DFT results

crystal	space group	theory	remark	result
monoclinic vanadium tantalum germanide (VTaGe4)	C2/m, monoclinic	HSE06 hybrid DFT	without LO-TO splitting	highest optical phonon frequency at Γ 263 1/cm
trigonal ordered Mg1.5Hg0.5PbS3	P3m1, trigonal	DFT (PBEsol)	-	ΔE_f -0.82 eV per atom
Zn2GeSiSb4	I-4	HSE06 hybrid DFT	-	directionally averaged hole effective mass (harmonic mean) 0.115 m0
rhombohedral KYSSe	R3m, rhombohedral	DFT (PBEsol)	-	elastic modulus C13 24.06 GPa; elastic modulus C33 70.42 GPa; elastic modulus C44 26.80 GPa; ν (Hill average) 0.237; polycrystalline longitudinal sound velocity 4.618 km s⁻¹; shear sound speed (polycrystalline) 2.710 km s⁻¹